Computed values

rhombohedral potassium metaantimonate (KSbO3) [R-3]
functional: DFT (PBEsol)
static dielectric constant: 7.5